Computed values

Within r²SCAN, V migration by the interstitial mechanism in CoSi2 (Fm-3m) is found to have a Bader charge of V in the lowest-energy configuration of 0.98 e, a μ(V) in the lowest-energy state of 0 μ_B, a ground-state relaxation volume of 8.5 Å³, a shortest V–Si interatomic distance in the most stable configuration of 2.44 Å and a shortest V–Co interatomic distance in the most stable configuration of 2.62 Å.